{"compound": "reaction Ir(MeCp)(chd)* + H* → Ir(chd)* + MeCpH* on Ir(100)", "system": "MeCpH: 1-methylcyclopentadiene, chd: 1,3-cyclohexadiene", "method": "r2SCAN+rVV10//rev-vdW-DF2", "remark": "the same calculation in rev-vdW-DF2 missed its lab check; an adsorbate's ring lies on the surface, and has nearly left its metal; the saddle is only one stage's, and another may be higher; the barrier may be far too high, as the path may not begin at the reactant's lowest pose; DFT didn't follow the whole path", "reaction barrier referenced to the separately adsorbed reactants [eV]": 1.15}
{"compound": "surface reaction CH₃OH(ads) + F(ads) → CH₃O(ads) + HF(ads) on Rh(111) bearing 9.9 preadsorbed F per nm²", "system": "surface cell area 1.01 nm²", "method": "RPBE//rev-vdW-DF2", "reaction barrier referenced to the separately adsorbed reactants [eV]": 0.79}